Calculated properties

r2SCAN+rVV10 run on SrPb2US6 (No. 146) finished: calculated direct band gap = 1.09 eV, calculated E_g (with SOC) = 0.80 eV
r2SCAN run on LaPd2CuGa2 (No. 65) finished: average Bader volume of La = 22.0 Å^3, average Bader volume of Pd = 20.3 Å^3, average Bader volume of Cu = 14.7 Å^3, average Bader volume of Ga = 14.7 Å^3
r2SCAN run on Rh2Ga3 (I4/mmm) finished: volume-specific absorption cross-section σ_abs/V of a small sphere in H₂O (400–700 nm) = 14 μm²/μm³, volume-specific absorption cross-section σ_abs/V of a small sphere in H₂O (700–1350 nm) = 6.8 μm²/μm³
r2SCAN shifted to the HSE06 gap run on LaBO3 (No. 2) finished: 589 nm refractive index along an indicatrix axis inclined at 62° to b = 1.75, RI at 589 nm (24° from the c axis) = 1.83, 589 nm refractive index along an indicatrix axis inclined at 33° to b = 1.85
r2SCAN+rVV10 run on InGa2Te3 (C2/m) finished: enthalpy of formation = -0.4 eV per atom
r2SCAN run on MoCr2Ga (No. 131) finished: main component V_zz of the EFG tensor at Mo = 10.4 ×10²¹ V/m², electric field gradient asymmetry η at the molybdenum nucleus = 0.43, abs(C_Q) for Mo = 5.51 MHz, highest zero-field quadrupole resonance frequency of the Mo nuclei = 1.60 MHz, main component V_zz of the EFG tensor at Cr = 2.92 ×10²¹ V/m², electric field gradient asymmetry η at the chromium nucleus = 0.87
r2SCAN run on La3Ru4Sn13 (Pm-3n) finished: calculated E_g (with SOC) = 0.00 eV
r2SCAN run on KAlP (No. 12) finished: calculated electronic band gap = 0.8 eV
r2SCAN run on Hf6NiAs2 (No. 189) finished: enthalpy of formation = -0.7 eV per atom
r2SCAN run on TiCuIn (No. 194) finished: unscreened free-electron (Drude) plasma energy = 3.19 eV, energy of the lowest plasmon mode = 13.81 eV, solar absorptance of an opaque sample = 48 %, T_vis of a 10 nm film = 28 %, avg. Im ε_inter for λ from 800 to 2500 nm = 27
r2SCAN+U run on FeSnSbO6 (P42nm) finished: C11 = 263 GPa, C12 = 174 GPa, C13 = 149 GPa, C33 = 436 GPa, C44 = 104 GPa, C66 = 201 GPa
r2SCAN run on Ba4Au3In (No. 25) finished: electronic DOS at the Fermi energy = 0.64 per eV per atom